{"formula": "diamond-cubic Ge", "sg": "Fd-3m", "case": "Bi at a substitutional site next to a lattice vacancy, at the measured lattice, charge -2, spin 1/2, about Cs symmetry, nucleus: Bi with 4 Ge at 2.73 to 3.20 Å, part of the defect, 3.29 Å from the atom with the most spin", "xc": "HSE06", "remark": "probably depends on the cell's size; sensitive to the k-mesh; the isotropic part lacks core polarization", "principal hyperfine constant A of ²⁰⁹Bi with the least absolute value [MHz]": -25.2, "²⁰⁹Bi hyperfine tensor eigenvalue middle in magnitude [MHz]": -35.7, "²⁰⁹Bi hyperfine tensor eigenvalue largest in magnitude [MHz]": -40.4}